First-principles data

Calculations on the (11-20) surface of Ga2Al2P3As (P3m1) (9.7 Å film) with r2SCAN yield a specific surface energy of 0.81 J/m^2.
Calculations on the (10-11) Rb₂HfCl₆ surface (R-3) (thickness t = 11.6 Å) with MS-PBEl yield a calculated lowest direct band-gap energy E_dir of 4.589 eV.
Calculations on Nb₈Ir (Fmmm) with vdW-DF3-opt1 yield a calculated band gap of 0.00 eV.
Calculations on the (101) TaV₄Mo₅ surface (P4/mmm) (thickness t = 9.0 Å) with LDA (remark: doubtful: it includes the strain energy of another functional's geometry) yield a specific surface energy of 3.55 J/m^2.
With HSE06, we obtain for YLu3W4N12 (C2) a calculated band gap of 3.19 eV.
Calculations on the (11-20) surface of BaRh2In (R-3m) (6.9 Å film) with vdW-DF-C09 yield an electronic DOS in a window of about ±0.2 eV centered on the Fermi energy of 0.710 states/eV per atom.
Calculations on the point defect Sn_Ru in Ba₂LaRuO₆ (R-3) (sublattice concentration 1/4) with r2SCAN (remark: not the ground state) yield a calculated maximum bandgap in the neighbourhood of the Fermi energy of 0.908 eV and a calculated gap between the highest occupied and lowest unoccupied levels of 0.000 eV.
With PBEsol, we obtain for TiRuSi (Pnma) (remark: doubtful: the average over energy may be far from the value at the Fermi level itself, and can even change the other way) an electronic DOS in a window of about ±0.4 eV centered on the Fermi energy of 0.597 states/eV per atom.